## OH-terminated amorphous SiO2 (4.1 OH nm⁻²), band of the Si-O stretch of O bonded to Hf and Si (mixed with the bend of OH bonded to Hf and Si; the higher in wavenumber of 2 such; one mode per cell) at the reacting site after the step O-H* + O-Hf(OH)3* → (O)2Hf(OH)2* + H2O (earlier: HfCl4 binds at O-H and loses Cl as HCl, then H2O replaces the grafted group's Cl with OH, releasing HCl (three times)), 1.5 nm² per periodic cell
rev-vdW-DF2 results
remark: such values missed their lab check in r2SCAN+rVV10; one small patch, and a learned potential made the glass; the product may have lower forms
harm. freq.: 1051 cm⁻¹

## HfO2(-111) (monoclinic, hydroxylated, terminal OH 2.3/nm², bridging OH 2.3/nm²), band of the bend of OH bonded to two Hf (the lower in wavenumber of 2 such; 3 modes per cell) at the reacting site before the step O-H* + TiCl4 → O-TiCl3* + HCl, 1.3 nm² per periodic cell
PBEsol results
remark: such values missed their lab check in r2SCAN+rVV10
ω_harm (intensity-weighted mean): 1012 cm⁻¹

## pristine Ru(0001) slab, band of the umbrella of CH3 bonded to three Ru (one mode per cell) at the reacting site after the step NMe2* → NMe* + CH3* (earlier: NMe2 is adsorbed alone), 1.0 nm² per periodic cell
PBEsol results
remark: such values missed their lab check in r2SCAN+rVV10; the product may have lower forms
harm. freq.: 1138 cm⁻¹